Computed values

* BaFe2O6Sn (P4/mmm, No. 123), on the lattice of PbFe2SnO6: PBE (remark: doubtful) near-Fermi-level density of states (DOS, window half-width ≈ 0.2 eV) 0.389 states/eV per atom
* CrO8Tl2V3 (C2/m, No. 12): PBE+U highest spin moment of any atom 3.040 μ_B
* Hf3Si3N8 (P-6): PBE second-order elastic constant C13 94.56 GPa, second-order elastic constant C33 309.7 GPa, second-order elastic constant C44 33.43 GPa, VRH Poisson's ratio 0.374, aggregate compressional wave velocity VP 5.872 km s⁻¹, transverse wave speed cT in a polycrystalline solid 2.637 km s⁻¹
* S4SnTa, freestanding sheet, -0.75% uniaxial strain in its plane, at right angles to a shortest lattice vector: CHGNet 0.3.0 (machine-learned potential) elastic strain energy 0.248 meV/atom, 2D uniaxial stress σ (positive in tension) -0.252 N/m
* rock-salt titanium nitride (Fm-3m, No. 225): LAK heat of formation -1.82 eV per atom; vs experiment: formation enthalpy = -337.9 kJ/mol (fcc metal lattice, 298 K)
* BInN2 (P3m1, No. 156): PBEsol calculated direct band gap 0.241 eV
* S4SnTi (P-3m1, No. 164), +2.4% biaxial strain in the (0001) plane, other dimensions held: PET-MAD-S 1.6+D3(BJ) (machine-learned potential) elastic strain energy 12.94 meV/atom, average in-plane stress (tensile positive) 3.862 GPa
* Fe3Ni8Pt (Pmmm, No. 47): EAM (force field) volume 11.2 A^3/atom
* CoCuO6Sr2 (P4/mmm, No. 123), +1% uniaxial strain along [100]: PBEsol lattice parameter c 7.564 Å, density ρ 5.901 g cm⁻³, mean NN distance 2.030 Å, shortest Cu nearest-neighbour distance 1.902 Å, longest Cu bond length in the first coordination shell 1.968 Å, avg. transverse strain εT -0.309 %
* AlN2Y (P3m1, No. 156): GW (G0W0 from PBEsol) calculated direct band gap 3.431 eV
* GeSi2O6 (C222), +3.6% biaxial strain in the (100) plane, other dimensions held: PBEsol effective mass of electrons 0.52 m_0
* BaTiNi2Sb2 (R3m), +1% uniaxial strain along [0001]: PBEsol volume 22.1 A^3/atom
* Mg2SiO4 (magnesium orthosilicate) (Fd-3m, No. 227), +3.6% shear strain between [001] and [110]: PBE elastic strain energy 4.923 meV/atom, tangential stress 4.507 GPa
* CGe5Si2 (P3m1, No. 156), +3% uniaxial strain along [11-20]: LDA volume 18.9 A^3/atom
* IrSi (iridium monosilicide) (P213, No. 198), on the lattice of NiSi: PBE calculated band gap 0.00 eV
* Al4CdMgO8 (F-43m, No. 216): PBEsol lattice constant a 8.261 Å, density ρ 4.390 g cm⁻³, mean NN distance 1.944 Å